Calculated properties

DFT-r2SCAN predicts that an In atom (with a share of the trapped electrons; neighbours O at 2.12, 2.23, 2.25 and 2.28 Å; H at 2.03 Å; nearest metal Ga at 2.76 Å; 1.98 Å from the defect) at an O vacancy holding one H (charge -1; as H on metal; the missing O was bonded to 3 In and 1 Ga; nearest metals Ga at 1.4 Å, In at 2.0 Å, In at 2.5 Å, In at 3.6 Å and Ga at 3.9 Å) in non-crystalline In–Ga–Zn oxide with [In]:[Ga]:[Zn] = 3:1:1 (remark: not checked against measurements; a learned potential made the glass; metals trap two of the electrons, and in HSE06 such forms are almost never as stable as charge +1; without the cell's charged background, about 0.2 eV higher per unit of positive charge; with the core hole its sign may differ) has an initial-state In 1s binding-energy shift (relative to its element's mean in the defect-free film) of 0.35 eV and an initial-state In 1s binding-energy shift (relative to the same atom without the defect) of 0.51 eV.
DFT-r2SCAN predicts that an In atom (with a share of the trapped electrons; neighbours O at 2.11, 2.14 and 2.37 Å; nearest metal In at 3.08 Å; 1.81 Å from the defect) at an O vacancy (charge 0; the missing O was bonded to 2 In and 1 Ga; nearest metals In at 1.7 Å, In at 1.8 Å, Ga at 2.4 Å, Ga at 3.5 Å and In at 3.7 Å) in a-InGaZnO₄ model prepared by cooling at 270 K/ps (remark: not checked against measurements; a learned potential made the glass; includes a lasting rearrangement of the glass; with the core hole its sign may differ) has an initial-state In 1s binding-energy shift (relative to its element's mean in the defect-free film) of 0.49 eV and an initial-state In 1s binding-energy shift (relative to the same atom without the defect) of 0.34 eV.
DFT-r2SCAN predicts that an In atom (bonded to 5 O; 2.91 Å from the defect) at interstitial H (charge -1; as a hydroxyl; nearest metals In at 2.6 Å, In at 2.7 Å, In at 2.8 Å, In at 2.9 Å and In at 2.9 Å) in a-In₂O₃ (remark: not checked against measurements; a learned potential made the glass; it may ionize in a larger cell; metals trap two of the electrons, and in HSE06 such forms are almost never as stable as charge +1; includes a lasting rearrangement of the glass; without the cell's charged background, about 0.2 eV higher per unit of positive charge; with the core hole its sign may differ) has an initial-state In 1s binding-energy shift (relative to its element's mean in the defect-free film) of 0.23 eV and an initial-state In 1s binding-energy shift (relative to the same atom without the defect) of 0.14 eV.
DFT-r2SCAN predicts that an In atom (bonded to 6 O; 3.99 Å from the defect) at an O vacancy (charge +2; the missing O was bonded to 3 In and 1 Ga; nearest metals In at 2.0 Å, In at 2.4 Å, In at 2.7 Å, Ga at 2.9 Å and In at 3.2 Å) in amorphous In-Ga-Zn oxide (In:Ga:Zn = 4:2:3) (remark: not checked against measurements; a learned potential made the glass; without the cell's charged background, about 0.2 eV higher per unit of positive charge; with the core hole its sign may differ) has an initial-state In 1s binding-energy shift (relative to its element's mean in the defect-free film) of -0.67 eV and an initial-state In 1s binding-energy shift (relative to the same atom without the defect) of 0.11 eV.
DFT-r2SCAN predicts that an In atom (bonded to 5 O; 3.00 Å from the defect) at interstitial H (charge +1; as a hydroxyl; nearest metals Zn at 2.5 Å, Zn at 2.6 Å, In at 2.7 Å, In at 3.0 Å and Zn at 3.3 Å) in non-crystalline In–Ga–Zn oxide with [In]:[Ga]:[Zn] = 5:1:6 (remark: not checked against measurements; a learned potential made the glass; without the cell's charged background, about 0.2 eV higher per unit of positive charge; with the core hole its sign may differ) has an initial-state In 1s binding-energy shift (relative to its element's mean in the defect-free film) of 0.36 eV and an initial-state In 1s binding-energy shift (relative to the same atom without the defect) of 0.07 eV.
DFT-r2SCAN predicts that an In atom (with a share of the trapped electrons; neighbours O at 2.12, 2.25, 2.26 and 2.30 Å; nearest metal Zn at 2.90 Å; 2.6 Å from the defect) at interstitial H (charge -1; as a hydroxyl; nearest metals In at 2.6 Å, Zn at 2.6 Å, In at 2.6 Å, In at 2.6 Å and Zn at 2.7 Å) in amorphous In-Ga-Zn oxide (In:Ga:Zn = 2:1:1) (remark: not checked against measurements; a learned potential made the glass; it may ionize in a larger cell; metals trap two of the electrons, and in HSE06 such forms are almost never as stable as charge +1; without the cell's charged background, about 0.2 eV higher per unit of positive charge; with the core hole its sign may differ) has an initial-state In 1s binding-energy shift (relative to its element's mean in the defect-free film) of 0.27 eV and an initial-state In 1s binding-energy shift (relative to the same atom without the defect) of -0.01 eV.
DFT-r2SCAN predicts that an In atom (bonded to 5 O; to 4 O without the defect; 3.90 Å from the defect) at an O vacancy holding one H (charge +1; as H on metal; the missing O was bonded to 4 In; nearest metals In at 2.0 Å, In at 2.2 Å, In at 2.8 Å, In at 3.0 Å and In at 3.6 Å) in amorphous In-Zn oxide (In:Zn = 5:1) (remark: not checked against measurements; a learned potential made the glass; without the cell's charged background, about 0.2 eV higher per unit of positive charge; with the core hole its sign may differ) has an initial-state In 1s binding-energy shift (relative to its element's mean in the defect-free film) of -0.05 eV and an initial-state In 1s binding-energy shift (relative to the same atom without the defect) of 0.05 eV.
DFT-r2SCAN gives an In atom (bonded to 6 O; 3.47 Å from the defect) at interstitial H (charge -1; as H on metal; nearest metals Zn at 1.6 Å, Zn at 1.7 Å, In at 3.0 Å, Zn at 3.3 Å and In at 3.4 Å) in amorphous oxide of In and Zn in the atomic ratio 2:1 (remark: not checked against measurements; a learned potential made the glass; usually not the lowest form at this charge; without the cell's charged background, about 0.2 eV higher per unit of positive charge; with the core hole its sign may differ) an initial-state In 1s binding-energy shift (relative to its element's mean in the defect-free film) of 0.02 eV and an initial-state In 1s binding-energy shift (relative to the same atom without the defect) of 0.15 eV.
DFT-r2SCAN predicts that an In atom (bonded to 6 O; 2.57 Å from the defect) at interstitial H (charge +1; as a hydroxyl; nearest metals In at 2.5 Å, In at 2.6 Å, In at 2.8 Å, In at 2.9 Å and In at 2.9 Å) in amorphous In-Ga-Zn oxide (In:Ga:Zn = 10:1:1) (remark: not checked against measurements; a learned potential made the glass; the structure isn't a minimum in HSE06; includes a lasting rearrangement of the glass; without the cell's charged background, about 0.2 eV higher per unit of positive charge; with the core hole its sign may differ) has an initial-state In 1s binding-energy shift (relative to its element's mean in the defect-free film) of 0.05 eV and an initial-state In 1s binding-energy shift (relative to the same atom without the defect) of 0.02 eV.
DFT-r2SCAN predicts that an In atom (bonded to 4 O; 3.35 Å from the defect) at interstitial H (charge -1; as H on metal; nearest metals In at 1.7 Å, Ga at 2.9 Å, In at 3.0 Å, In at 3.4 Å and In at 3.4 Å) in amorphous In-Ga-Zn oxide (In:Ga:Zn = 3:1:2) (remark: not checked against measurements; a learned potential made the glass; usually not the lowest form at this charge; without the cell's charged background, about 0.2 eV higher per unit of positive charge; with the core hole its sign may differ) has an initial-state In 1s binding-energy shift (relative to its element's mean in the defect-free film) of 0.56 eV and an initial-state In 1s binding-energy shift (relative to the same atom without the defect) of 0.06 eV.
DFT-r2SCAN gives an In atom (bonded to 5 O; to 6 O without the defect; 2.33 Å from the defect) at an O vacancy (charge 0; the missing O was bonded to 3 In and 1 Zn; nearest metals In at 1.2 Å, Zn at 2.1 Å, In at 2.3 Å, In at 3.1 Å and In at 3.2 Å) in amorphous In-Zn oxide (In:Zn = 1:2) (remark: not checked against measurements; a learned potential made the glass; the structure isn't a minimum in HSE06; with the core hole its sign may differ) an initial-state In 1s binding-energy shift (relative to its element's mean in the defect-free film) of 0.00 eV and an initial-state In 1s binding-energy shift (relative to the same atom without the defect) of 0.30 eV.
DFT-r2SCAN gives an In atom (bonded to 5 O; 3.91 Å from the defect) at an O vacancy holding one H (charge +1; as H on metal; the missing O was bonded to 3 In and 1 Ga; nearest metals In at 2.2 Å, In at 2.2 Å, In at 2.3 Å, Ga at 2.4 Å and In at 3.1 Å) in non-crystalline In–Ga–Zn oxide with [In]:[Ga]:[Zn] = 4:1:1 (remark: not checked against measurements; a learned potential made the glass; without the cell's charged background, about 0.2 eV higher per unit of positive charge; with the core hole its sign may differ) an initial-state In 1s binding-energy shift (relative to its element's mean in the defect-free film) of 0.08 eV and an initial-state In 1s binding-energy shift (relative to the same atom without the defect) of 0.12 eV.